First-principles data

Calculations on BaV(BO3)2 (R-3, rhombohedral) with r2SCAN+U yield a cell volume per atom of 12 Å³/atom.

Calculations on Li2FeV(PO4)2 (P21/m) with r2SCAN+U yield a cell volume per atom of 10 Å³/atom.

With r²SCAN, we obtain for Ti6In2O (Fm-3m) a cell volume per atom of 16 Å³/atom.

Calculations on C16H13N3O4S2 (P-1) with r2SCAN+rVV10 yield a cell volume per atom of 10 Å³/atom.

With r²SCAN, we obtain for Mg16AgAl12 (R3m, rhombohedral) a cell volume per atom of 20 Å³/atom.

With r²SCAN, we obtain for Ni2Au3Zn4 (C2/m, monoclinic) a cell volume per atom of 14 Å³/atom.

Calculations on BaHg2F8 (C2, monoclinic) with r²SCAN yield a cell volume per atom of 15 Å³/atom.

With r²SCAN, we obtain for Y2ScCu3Ga4 (P-4m2) a cell volume per atom of 18 Å³/atom.

Calculations on Sc2MgIn5 (Pbam) with r²SCAN yield a cell volume per atom of 22 Å³/atom.

Calculations on Sc2Zr (R32, rhombohedral) with r²SCAN yield a cell volume per atom of 24 Å³/atom.

With r2SCAN+rVV10, we obtain for Ra2AcAg5S6 (C2/m, monoclinic) a cell volume per atom of 25 Å³/atom.

Calculations on PbBi2O4 (C2/m, monoclinic) with r2SCAN+rVV10 yield a cell volume per atom of 18 Å³/atom.